First-principles data

| crystal | symmetry | case | method | remark | result |
|---|---|---|---|---|---|
| beta-silicon nitride | - | B_Si–Mg_Si, most stable configuration of each charge state | r2SCAN meta-GGA | the pair may not be bound; not checked against measurements | (2-/3-) charge transition level above the VBM 2.06 eV; pressure coefficient of the (-2/-3) charge transition level with respect to the valence band edge 6 meV/GPa; d[E_C − ε(-2/-3)]/dP 8 meV/GPa |
| rutile germanium dioxide | #136 | point defect Ag_Ge, N↑ − N↓ equivalent to 1 μB at q = 0 and 2 μB at q = -1 | HSE06 hybrid DFT | - | (0/-) charge transition level above the VBM 1.46 eV; (0/-) charge transition level below the CBM 2.32 eV |
| silicon-I | - | Se_Si–F_i, N↑ − N↓ equivalent to 0 μB at q = +1 and 1 μB at q = 0 | DD-r2SCAN | it has rearranged away from the named sites | (+/0) charge transition level above the VBM 1.02 eV; (+/0) charge transition level below the CBM 0.13 eV |
| m-hafnium oxide | - | Vac_O–Vac_O, O sites: CN = 4 to Hf, d_avg = 2.20 Å, and CN = 3 to Hf, d_avg = 2.08 Å, M = 0 μB (q = +2), 1 μB (q = +1), metastable at q = +2 | r2SCAN meta-GGA | the pair isn't bound at some charges; this method missed its lab check | (2+/+) charge transition level above the VBM 2.82 eV; (2+/+) charge transition level below the CBM 1.76 eV |
| cubic ordered Ga0.75Al0.25P | #215 | point defect Ba_Al, chemically ordered alloy | G₀W₀@r2SCAN + r2SCAN relaxation energies | not converged with the cell's size; not checked against measurements | (+/0) charge transition level above the VBM 0.46 eV; (0/-) charge transition level above the VBM 1.04 eV |
| low quartz (silica) | - | C_Si–Vac_O, net spin moment: 0 μB for charge +2, 1 μB for charge +1, metastable defect configuration for charge +2 | DD-r2SCAN | one charge is never the lowest (negative U) | (2+/+) charge transition level above the VBM 4.70 eV; (2+/+) charge transition level below the CBM 5.88 eV |
| ordered Hf0.5Zr0.5O2 | #7 | point defect C_O, O position, neighbour shell 2 Hf + 2 Zr averaging 2.19 Å, spin moment 1 μB at q = +3, 0 μB at q = +2 | DD-r2SCAN | it has rearranged away from the named sites | (3+/2+) charge transition level above the VBM 3.37 eV; (3+/2+) charge transition level below the CBM 2.96 eV |
| 3R-MoS2 | R3m | Ir on Mo's site | r2SCAN+rVV10 with HSE06 band edges | spin-orbit coupling matters here, and is left out; less sure for a partly filled d or f shell | (+/0) charge transition level above the VBM 0.56 eV; (+/0) charge transition level below the CBM 0.87 eV; (0/-) charge transition level above the VBM 0.83 eV; (0/-) charge transition level below the CBM 0.60 eV |
| wurtzite gallium nitride | #186 | Al_Ga–P_N, N↑ − N↓ equivalent to 1 μB at q = +1 and 0 μB at q = 0 | DD-r2SCAN | the pair isn't bound at some charges | (+/0) charge transition level above the VBM 0.39 eV; (+/0) charge transition level below the CBM 3.30 eV |
| zinc-blende cadmium telluride | #216 | point defect Sb_Cd | DD-RSH-CAM | spin-orbit coupling matters here, and is left out; a lower state may be missing | (+/0) charge transition level above the VBM 1.53 eV; (+/0) charge transition level below the CBM 0.43 eV |
| 2H-molybdenum diselenide | #194 | point defect Sc_Mo | G₀W₀@r2SCAN + r2SCAN+rVV10 relaxation energies | less sure for a partly filled d or f shell; a charge may not be stable; not converged with the cell's size; not checked against measurements | (2-/3-) charge transition level above the VBM 1.37 eV |
| cubic ordered Ga0.25Al0.75P | #215 | point defect Ca_Ga, chemically ordered alloy | DD-RSH-CAM | not converged with the cell's size; a lower state may be missing; this method missed its lab check | (0/-) charge transition level above the VBM 0.51 eV; (0/-) charge transition level below the CBM 1.96 eV |
| rutile magnesium fluoride | - | point defect Au_i | HSE06 hybrid DFT | a lower state may be missing; spin-orbit coupling matters here, and is left out; less sure for a partly filled d or f shell; the carriers may be the host's own; a charge may not be stable; the host's gap may be too narrow; the guest may have taken a host atom's site; this method missed its lab check | (3+/2+) charge transition level above the VBM 1.09 eV; (3+/2+) charge transition level below the CBM 8.38 eV |
| ZrSiO4 | I41/amd | Sr on Si's site | r2SCAN with HSE06 band edges + a polaron self-interaction correction | a charge may not be stable; the host's gap may be too narrow; the carriers probably lie mostly on the host's atoms | (-/2-) charge transition level above the VBM 2.58 eV; (-/2-) charge transition level below the CBM 3.87 eV |
| single Ge atom inserted into the a-Si:H network at 10 at.% H | - | averaged over the lowest-energy site in each cell | PBEsol on r2SCAN geometries | not checked against measurements; a learned potential made the glass; charge or spin leaves the guest in some cells; a charge between them is left out, as it didn't stay on the guest | (2+/0) charge transition level above the VBM 0.13 eV |
| rutile tin dioxide | - | point defect Cu_Sn, N↑ − N↓ equivalent to 3 μB at q = 0 and 2 μB at q = -1 | HISS | the spin is unsure; this method missed its lab check | (0/-) charge transition level above the VBM 1.44 eV; (0/-) charge transition level below the CBM 2.61 eV |